Simulation summary

With GFN1-xTB (tight binding), we obtain for Ga3BP4 (R3m) (remark: without LO-TO splitting) a top optical phonon of 624 cm-1.